Q: What does HSE06 give for Ba2 H2 Te1 (I4/mmm)?
A: The unit-cell edge length a is 4.385 Å, the unit cell dimension c is 13.93 Å, the density ρ is 5.011 g/cm^3, the ⟨d_NN⟩ is 2.865 Å and the average bond length from Te to its 20 closest atoms is 3.994 Å.